DFT results

1. triclinic C₅H₁₃N₃O₃ [P1̄, No. 2]: r2SCAN+rVV10 mean Bader charge on carbon atoms 0.28 e, mean Bader charge on hydrogen atoms 0.17 e, mean Bader charge on oxygen atoms -0.58 e, mean Bader charge on nitrogen atoms -0.60 e